Simulation summary

We ran PBEsol on neutral Au on the Sn site (site 1 of 3) in AuSn4Sb3 (gold tin antimonide) (No. 31) (calculated in a cell of 32 atoms) and found that its mean outward shift of the defect site's first shell of neighbours is -0.139 Å and its largest shift of a host atom is 0.255 Å.
When a neutral vacant Sb site (site 3 of 7) in In4Al3Sb7 (indium aluminum antimonide) (No. 8) (calculated in a cell of 42 atoms) is calculated with r²SCAN, the mean outward shift of the defect site's first shell of neighbours is -0.662 Å and the largest shift of a host atom is 3.031 Å.
When a neutral vacant B site in Pd6B (palladium boride) (No. 15) (calculated in a cell of 42 atoms) is calculated with r²SCAN, the mean outward shift of the defect site's first shell of neighbours is -0.074 Å and the largest shift of a host atom is 0.079 Å.
We ran r²SCAN on a neutral vacant Mo site (site 6 of 7) in W-Mo compound W2Mo13 (No. 2) (calculated in a cell of 30 atoms) and found that its mean outward shift of the defect site's first shell of neighbours is -0.010 Å and its largest shift of a host atom is 0.035 Å.
We ran HSE06 on a neutral vacant Ge site in Sr3GeSe4 (No. 31) (calculated in a cell of 32 atoms) (remark: doubtful: the cell, or its vacuum, may be too small for this result) and found that its mean outward shift of the defect site's first shell of neighbours is 0.950 Å and its largest shift of a host atom is 0.953 Å.
When a neutral vacant N site (site 2 of 3) in NbHf6C4N3 (No. 8) (calculated in a cell of 42 atoms) is calculated with PBEsol, the mean outward shift of the defect site's first shell of neighbours is 0.014 Å and the largest shift of a host atom is 0.050 Å.
We ran HSE06 on a neutral vacant La site in La3MoO6 (lanthanum molybdenum oxide) (No. 148) (calculated in a cell of 40 atoms) (remark: not the ground state) and found that its mean outward shift of the defect site's first shell of neighbours is 0.312 Å and its largest shift of a host atom is 0.559 Å.
When neutral Al on the Co site in Co-Al compound CoAl5 (No. 140) (calculated in a cell of 24 atoms) is calculated with r²SCAN, the mean outward shift of the defect site's first shell of neighbours is 0.128 Å and the largest shift of a host atom is 0.135 Å.
When a neutral vacant Sn site in Nb-Pt-Sn compound NbPt6Sn (No. 123) (calculated in a cell of 32 atoms) is calculated with r²SCAN, the mean outward shift of the defect site's first shell of neighbours is -0.037 Å and the largest shift of a host atom is 0.069 Å.
When a neutral vacant C site (site 3 of 6) in ZrHf3C3N (No. 8) (calculated in a cell of 48 atoms) is calculated with r²SCAN, the mean outward shift of the defect site's first shell of neighbours is 0.101 Å and the largest shift of a host atom is 0.120 Å.
We ran r²SCAN on a neutral vacant Ti site in TiTaSi4 (titanium tantalum silicide) (No. 22) (calculated in a cell of 36 atoms) and found that its mean outward shift of the defect site's first shell of neighbours is -0.029 Å and its largest shift of a host atom is 0.145 Å.
When a neutral vacant Sc site in Sc-Ti-Ru compound ScTi2Ru3 (No. 123) (calculated in a cell of 54 atoms) is calculated with r²SCAN, the mean outward shift of the defect site's first shell of neighbours is -0.028 Å and the largest shift of a host atom is 0.091 Å.
When a neutral vacant Hg site (next to 2 S and 2 Te) in ordered Cd0.5Hg0.5S0.25Te0.75 (No. 1) (calculated in a cell of 32 atoms) is calculated with PBEsol, the mean outward shift of the defect site's first shell of neighbours is -0.121 Å and the largest shift of a host atom is 0.389 Å.
We ran r²SCAN on a neutral In vacancy in Rh6In3B2Sn2 (P-62m) (26-atom cell) and found that its mean outward shift of the defect site's first shell of neighbours is -0.039 Å and its largest shift of a host atom is 0.151 Å.
We ran r²SCAN on a neutral vacant Ir site in Nb-Ru-Ir compound Nb3Ru7Ir2 (No. 115) (calculated in a cell of 48 atoms) and found that its mean outward shift of the defect site's first shell of neighbours is -0.027 Å and its largest shift of a host atom is 0.047 Å.
We ran r²SCAN on a neutral vacant Co site (site 4 of 4) in Mg-Nb-Co compound Mg3NbCo8 (No. 156) (calculated in a cell of 36 atoms) and found that its mean outward shift of the defect site's first shell of neighbours is -0.018 Å and its largest shift of a host atom is 0.099 Å.
When a neutral Zr vacancy (site 3 of 3) in Zr3SeTe5 (P3m1) (36-atom cell) is calculated with rVV10, the mean outward shift of the defect site's first shell of neighbours is -0.054 Å and the largest shift of a host atom is 0.095 Å.
We ran r²SCAN on neutral Mg on the Pd site (next to 6 Au, 2 Mg and 4 Pd) in Mg-Pd-Au compound Mg2Pd5Au5 (No. 12) (calculated in a cell of 36 atoms) and found that its mean outward shift of the defect site's first shell of neighbours is 0.003 Å and its largest shift of a host atom is 0.096 Å.
When neutral Li on the Cd site in RbLiCdS2 (rubidium lithium cadmium sulfide) (No. 119) (calculated in a cell of 25 atoms) is calculated with r²SCAN, the mean outward shift of the defect site's first shell of neighbours is -0.067 Å and the largest shift of a host atom is 0.085 Å.
When a neutral vacant Ir site in Sc-Ti-Ir-Co compound ScTiIrCo (No. 216) (calculated in a cell of 32 atoms) is calculated with PBEsol, the mean outward shift of the defect site's first shell of neighbours is -0.083 Å and the largest shift of a host atom is 0.201 Å.
We ran r²SCAN on a neutral Ba vacancy in BaMg2P2 (I4/mmm) (45-atom cell) and found that its mean outward shift of the defect site's first shell of neighbours is -0.049 Å and its largest shift of a host atom is 0.186 Å.
We ran r²SCAN on a neutral vacant Se site (site 1 of 3) in SrY4Se5 (strontium yttrium selenide) (No. 166) (calculated in a cell of 30 atoms) and found that its mean outward shift of the defect site's first shell of neighbours is -0.075 Å and its largest shift of a host atom is 0.082 Å.
When neutral Pd on the Mg site in Mg-Hf-Pd compound MgHfPd2 (No. 194) (calculated in a cell of 32 atoms) is calculated with r²SCAN, the mean outward shift of the defect site's first shell of neighbours is 0.027 Å and the largest shift of a host atom is 0.120 Å.
When a neutral vacant Mo site (site 2 of 4) in Ti3Mo4RuN8 (titanium molybdenum ruthenium nitride) (No. 8) (calculated in a cell of 32 atoms) is calculated with r²SCAN, the mean outward shift of the defect site's first shell of neighbours is 0.079 Å and the largest shift of a host atom is 0.215 Å.
When a neutral vacant Mg site in Mg-Ir-Rh-Al compound MgIrRhAl (No. 216) (calculated in a cell of 32 atoms) is calculated with r²SCAN, the mean outward shift of the defect site's first shell of neighbours is -0.067 Å and the largest shift of a host atom is 0.067 Å.
When neutral Ni on the Co site (site 1 of 2) in FeCo2NiSe6 (iron cobalt nickel selenide) (No. 146) (calculated in a cell of 30 atoms) is calculated with r²SCAN, the mean outward shift of the defect site's first shell of neighbours is 0.026 Å and the largest shift of a host atom is 0.033 Å.
We ran r²SCAN on a neutral vacant H site in NaCl-type KH (calculated in a cell of 32 atoms) and found that its mean outward shift of the defect site's first shell of neighbours is 0.090 Å and its largest shift of a host atom is 0.090 Å.
When a neutral vacant Pd site in Mg-Pd-Bi compound Mg2PdBi (No. 123) (calculated in a cell of 32 atoms) is calculated with r²SCAN, the mean outward shift of the defect site's first shell of neighbours is -0.011 Å and the largest shift of a host atom is 0.233 Å.
We ran r²SCAN on a neutral vacant P site in YNiP (yttrium nickel phosphide) (No. 194) (calculated in a cell of 36 atoms) and found that its mean outward shift of the defect site's first shell of neighbours is -0.044 Å and its largest shift of a host atom is 0.070 Å.
When a neutral Cs vacancy in CsRbC2 (Pnma) (32-atom cell) is calculated with r²SCAN, the mean outward shift of the defect site's first shell of neighbours is 0.294 Å and the largest shift of a host atom is 0.417 Å.
When neutral Ru on the W site in W-Mo-Ru compound WMo2Ru5 (No. 42) (calculated in a cell of 32 atoms) is calculated with r²SCAN, the mean outward shift of the defect site's first shell of neighbours is -0.023 Å and the largest shift of a host atom is 0.078 Å.
When neutral C on the Si site in V10Si6C (No. 162) (calculated in a cell of 34 atoms) is calculated with r²SCAN, the mean outward shift of the defect site's first shell of neighbours is -0.072 Å and the largest shift of a host atom is 0.169 Å.